DFT results

## NbMo<sub>4</sub> (100) surface in I4/m, film thickness 3.5 Å
HISS results
remark: doubtful: it includes the strain energy of another functional's geometry
surface energy: 3.3 J/m2